Computed values

- YAgO2 (R-3m): r2SCAN magnetic moment per atom 0.0 μ_B/atom